DFT results

A (111) film of CaF2 (about 13 Å thick) was studied in HSE06@PBE, where its ionization energy equals 9.86 eV.